Simulation summary

At the N12-SX level, Be2Ge2PSbAs2 (C2) shows a calculated band gap of 1.03 eV.
At the PBEsol+DMFT level, SrNiTeO6 (P312, #149) shows a calculated band gap of 1.82 eV.
According to HSE06, CaSc2O4 (Pnma, #62) (+3% strain applied along the [010] axis) has a calculated band gap of 5.21 eV.
As measured, unstrained Ti2S (Pnnm) has a band gap of 0 eV (metallic, no gap). At the HSE06 level, Ti2S (P63/mmc, #194) (keeping the Hf2S lattice) shows a calculated band gap of 0.00 eV.